Computed values

Task: estimate the DFT (r2SCAN) result for the (100) face of ordered Ba₁.₅Sr₀.₅Ge in P2₁/m (remark: on (100), with the saddle 0.01 eV below the gas).
Answer: ΔE‡_diss from NH₃(g) (r²SCAN) 0.00 eV

Task: estimate the DFT (r2SCAN) result for the (010) surface of TiCu6Ga6 in Immm (remark: on the TiGa4 side of (010), nearest to Ga and Ti).
Answer: ΔE‡_diss from NH₃(g) (r²SCAN) 0.09 eV, activation barrier Ea for NH₃(ads) dissociation calculated with the r2SCAN functional 1.17 eV, transition-state (TS) energy for NH₃ splitting at the r2SCAN level 0.09 eV and r2SCAN energy of NH₃ fragments coadsorbed on neighboring sites -0.56 eV

Task: estimate the DFT (r2SCAN) result for the (110) surface of Sr6PbGeO2 in Fm-3m (remark: on (110), with the saddle 0.58 eV below the gas).
Answer: ΔE‡_diss from NH₃(g) (r²SCAN) 0.00 eV

Q: What does DFT (r2SCAN) give for the (110) surface of LaCoSn2 in Cmcm (remark: on (110), N next to La, H to La and Sn)?
A: The ΔE‡_diss from NH₃(g) (r²SCAN) is 0.08 eV, the activation barrier Ea for NH₃(ads) dissociation calculated with the r2SCAN functional is 0.92 eV, the transition-state (TS) energy for NH₃ splitting at the r2SCAN level is 0.08 eV and the r2SCAN energy of NH₃ fragments coadsorbed on neighboring sites is -0.82 eV.

Q: What does DFT (r2SCAN) give for the (101) face of TiNi₁₄Si in P4/mmm (remark: on the TiNi7 side of (101), with the saddle 0.50 eV below the gas)?
A: The ΔE‡_diss from NH₃(g) (r²SCAN) is 0.00 eV.

Q: What does DFT (r2SCAN) give for the (001) face of La₅CTe₄ in I4/m (remark: on (001), with the saddle 0.43 eV below the gas)?
A: The ΔE‡_diss from NH₃(g) (r²SCAN) is 0.00 eV.

Task: estimate the DFT (r2SCAN) result for the (010) face of YCu₆Ga₆ in Immm (remark: on the YGa4 side of (010), nearest to Ga and Y).
Answer: ΔE‡_diss from NH₃(g) (r²SCAN) 0.15 eV, activation barrier Ea for NH₃(ads) dissociation calculated with the r2SCAN functional 1.28 eV, transition-state (TS) energy for NH₃ splitting at the r2SCAN level 0.15 eV and r2SCAN energy of NH₃ fragments coadsorbed on neighboring sites -0.26 eV

Q: What does DFT (r2SCAN) give for the (101) face of ScNi₁₄Si in P4/mmm (remark: on the ScNi7 side of (101), with the saddle 0.29 eV below the gas)?
A: The ΔE‡_diss from NH₃(g) (r²SCAN) is 0.00 eV.